Computed values

Crystal & Space group & Case & Functional & Mean outward shift of the defect site's first shell of neighbours [Å] & Largest shift of a host atom [Å] \\
\hline
M-carbon (C) & C2/m & neutral vacancy ($\mathrm{Vac_{C}}$) (site 4 of 4), supercell of 32 atoms & PBEsol & 0.098 & 0.277 \\